Computed values

At the transition-state theory on r2SCAN+rVV10 (no better than guessing on published processes) level, the initial uptake of tricarbonyl(trimethylenemethane)ruthenium after the inhibitor acetic acid (100 Pa; a layer with a one-molecule gap in each cell wherever it stays) on bare Ru(0001) as against amorphous HfO2 with 6.7 × 10¹⁴ OH/cm² (precursor supplied at 10 Pa) (remark: this method missed its lab check on sticking probabilities; first steps on ideal surfaces, not a film's selectivity; one patch of a glass that a learned potential made; the limits are for a further step that takes 1 s or no time; this approach missed its lab check on selectivity; uptake on HfO2 may be too high; uptake on Ru(0001) is rough) shows a lower bound on the orders of magnitude by which uptake is faster on Ru(0001) than on HfO2 at 150 °C of -5.1, a lower bound on the orders of magnitude by which uptake is faster on Ru(0001) than on HfO2 at 250 °C of -4.0, a lower bound on the orders of magnitude by which uptake is faster on Ru(0001) than on HfO2 at 350 °C of -3.3, an upper estimate of log10 of the uptake rate on Ru(0001) relative to HfO2 at 150 °C of -2.3, an upper estimate of log10 of the uptake rate on Ru(0001) relative to HfO2 at 250 °C of -2.0 and an upper estimate of log10 of the uptake rate on Ru(0001) relative to HfO2 at 350 °C of -1.8.